When the (11-20) surface of SrAuP (space group P63/mmc) (4.3 Å film) is calculated with PBEsol, the theoretical minimum direct band gap is 0.823 eV. We ran PBEsol+DMFT on a neutral S-on-Ge antisite defect (S_Ge) in CuCrGeS4 (space group C2/m) (supercell size: 28 atoms) and found that its largest paramagnetic-state d-shell local moment at long times is 3.025 μ_B and its maximum equal-time d-shell moment is 3.259 μ_B. We ran HSE06 on the (001) surface of Sr3GeO (space group Pnma) (3.5 Å film) and found that its electron affinity χ is 2.30 eV. When the (010) surface plane of mercury zinc telluride HgZn2Te3 (space group Cc) (slab thickness = 19.8 Å) is calculated with r2SCAN, the surface formation energy is 0.24 J/m^2.